clean tungsten (110) surface, tetrakis(dimethylamido)zirconium adsorbed on a full inhibitor layer of bis(dimethylamino)dimethylsilane (bound by SiMe2(NMe2)2 → SiC4H12N* + C2H6N*; 1.3 per nm²), surface cell area 1.48 nm²
functional: r2SCAN+rVV10
shortest distance from the molecule's H to an inhibitor's H: 2.20 Å
height of the precursor's Zr above the undisturbed layer's top heavy atom: 3.1 Å
net Bader charge of the adsorbed molecule: -0.01 e

aqueous conversion of [Sn(C6H5N3)(OH)(H2O)2]⁺ (distorted seesaw, singlet, ligand bound by 1 ring N, protonated at ring N) to [Sn(C6H5N3)(OH)(H2O)]⁺ (trigonal pyramidal, singlet, ligand bound by 1 ring N, protonated at ring N), balanced by liquid water; ligand, in any protonation state: benzotriazole
functional: LC-ωPBE-D3(BJ)/SMD//B3LYP-D4 with no outer waters
remark: not checked against measurements
standard Gibbs energy change at 25 °C: -17.1 kJ/mol

splitting of the silicon model compound SiH2(SiH3)-SiH3 at the Si-Si bond by the NH2O⁻ anion in water, 3 additional explicit H₂O, etchant at 1 mol L⁻¹, associative reaction path
functional: DLPNO-CCSD(T)/CBS//B3LYP-D4 plus ωB97M-V/SMD solvation
remark: this method missed its lab check; the change with temperature is unreliable
log10 of the Eyring rate per bond in s⁻¹ (80 °C, 1 mol/L of etchant): 0.7

SiH2F2 adsorbed on Si-terminated IrSi(011) (axes b < a < c)
functional: r2SCAN+rVV10//rev-vdW-DF2
remark: the same calculation in rev-vdW-DF2 missed its lab check; some starts fell apart, so it may be short-lived
adsorption energy (negative if bound): -0.34 eV
formation energy (against HF(g), SiH4(g) and H2(g)): -2.95 eV

RuO4 adsorbed at the fluorinated (-111) face of monoclinic HfO2, 18.3 F per square nanometre, molecular adsorption, coverage 0.76 nm⁻²
functional: rev-vdW-DF2//r2SCAN+rVV10
remark: not checked against measurements; the surface is metastable, as it has a lower form; a bond of the surface opens
adsorption energy (negative if bound): -0.44 eV

the gas-phase dissociative electron attachment e⁻ + C2H5 → CH3⁻ + CH2, parent molecule: ethyl radical
functional: CCSD(T)//ωB97X-D3(BJ)
remark: not checked against measurements
thermochemical threshold energy at 0 K: 4.14 eV

ZrCl4 adsorbed on bare β-Ga2O3(010), coverage 0.73 per nm², intact
functional: HSE06-D3//r2SCAN+rVV10
remark: not checked against measurements; the surface is metastable, as it has a lower form; at best metastable, as a reacted form is lower in r2SCAN+rVV10; a bond of the surface opens
adsorption energy (negative if bound): -4.05 eV

amorphous Ta2O5 surface with 4.7 OH groups per nm², band of the bend of OH bonded to two Ta (the lower in wavenumber of 2 such; one mode per cell), 1.3 nm² surface cell
functional: rev-vdW-DF2
remark: not checked against measurements; one small patch, and a learned potential made the glass
infrared intensity (per cell, field normal to the surface): 28 km/mol

tantalum mononitride in #187, structure type WC, shear plane (0001), shear direction [1-100], constant hydrostatic stress 2 GPa (tensile), other σij relaxed, τ and γ taken from the hydrostatic state
functional: DFT (r2SCAN)
lowest phonon frequency (over a small supercell's wavevectors without the translations, negative if imaginary, at 14% shear strain): 3.19 THz

zinc blende GaN with Zn on 12.5% of the cation sites and Si on 12.5% of the cation sites, stress-free, one quasi-random Ga36Zn6Si6N48 cell
functional: r2SCAN+rVV10
remark: not checked against measurements
lattice constant a: 4.456 Å

tantalum metal in #229, Al randomly substituted for Ta, defect-to-lattice-site ratio 12.0:100
functional: LDA on PBEsol geometries
density of states at the Fermi level: 1.0 states/(eV atom)

F-43m GaAs host with selenium incorporated at 3.12% of the arsenic lattice positions (6.9×10²⁰ cm⁻³), neutral dopants on a regular lattice, r2SCAN cell of the dopant-free crystal, SOC off
functional: LAK on r2SCAN geometries
remark: not checked against measurements
number of free electrons per dopant: 1